Simulation summary

Eu2SnF6 in P-3m1 (U: 5, valence: 2) was studied in r2SCAN+U, with Eu²⁺ and U = 5 eV, where its top of the occupied 4f states (r2SCAN+U) equals 2.5 eV and its r2SCAN+U energy of the lowest unoccupied 4f state equals 13.2 eV.